Calculations on Ge substituting for Cu in chalcopyrite CuBSe2 in I-42d (1 in 10) with r2SCAN+D3(BJ)-ATM yield a substitution energy E_sub of 3.38 eV.

Calculations on an yttrium dopant on a barium site (Y_Ba) in BaPdTe in #194 (1 out of 8) with r²SCAN yield a substitution energy E_sub of 1.65 eV.